tetragonal ordered Ba0.5Ca0.5NiSi in P4mm, point defect K_Ba, 1 in 4 / DFT-PBEsol / ΔE_sub: 1.23 eV
tetragonal Ta5Mo4 intermetallic in I4/mmm / DFT-r2SCAN / average DOS within approximately ±0.2 eV of the Fermi level: 0.683 states/eV per atom
trigonal Zr3Rh2PdAl3 intermetallic in P31m, point defect Mn_Rh, 1 in 6 / DFT-r2SCAN / average DOS within approximately ±0.4 eV of the Fermi level: 0.510 states/eV per atom
Ta2Al intermetallic, (101) slab, about 10 Å thick, with B for the outermost Al / DFT-HSE06 / calculated bandgap: 0.00 eV
trigonal magnesium cadmium zinc selenide (MgCdZnSe3) in P3m1, point defect Ga_Zn (site 2 of 2), 1 in 6 / DFT-HSE06 (remark: doubtful) / net magnetic moment of the simulation cell (spin only): 0.500 Bohr magnetons / largest atomic spin magnetic moment: 0.153 Bohr magnetons
rhombohedral Co4Pd intermetallic in R-3m, (11-20) slab, 5.1 Å film / DFT-HSE06 / calculated bandgap: 0.00 eV
orthorhombic ZrSnS2Se2 in Pmn21, atomically thin sheet, 1 layer / rVV10 / E_f: -0.82 eV per atom
monoclinic ordered Cd0.4Zn0.6S in Cm, point defect v_S (q = 0) (site 2 of 5), 30-atom cell / DFT-r2SCAN / average outward breathing displacement of the defect's nearest neighbours: -0.181 Å / max. displacement of host atoms: 0.903 Å
tetragonal indium sulfide (In3S4) in I41/amd, point defect W_In (6-fold site), 1 in 12 / DFT-r2SCAN / ΔE_sub: 0.70 eV
monoclinic Cu2GeO3 in Cc, point defect Si_Ge, 16.7% Si / optB86b-vdW / calculated widest band gap in the vicinity of the Fermi level: 0.283 eV / calculated occupied-unoccupied gap: 0.283 eV
RaPbTeO6 in P312, (11-20) surface, 5.5 Å film / DFT-PBEsol / ionisation energy: 6.85 eV
rhombohedral InB4N4P in R3m, point defect v_B (q = 0) (site 1 of 4), 40-atom cell / DFT-PBEsol / average DOS within approximately ±0.4 eV of the Fermi level: 0.156 states/eV per atom